Computed values

NaLaTiSnO₆ in P4mm, periodic 1/1 multilayer
functional: PBEsol
E_form: -2.67 eV/atom

Mo6SiGe in Pm-3, 1 + 1 superlattice
functional: LDA
E_form: -0.29 eV/atom

HfGeO4 in Cmmm
functional: PBE
remark: doubtful: it includes the strain energy of another functional's geometry
E_form: -2.50 eV/atom

Ni2In-type MnNiGe
functional: optB86b-vdW
E_form: -0.22 eV/atom

Sc₂AlInN₄ in Pmma, periodic 2/2 multilayer
functional: PBEsol
E_form: -1.21 eV/atom

YRhAs in I4₁md
functional: PBEsol
E_form: -1.11 eV/atom

NbMoCSi in P3m1
functional: r²SCAN+rVV10
remark: doubtful: it includes the strain energy of another functional's geometry
E_form: -0.22 eV/atom

HfTiN₂ in C2/m
functional: PBE
E_form: -1.73 eV/atom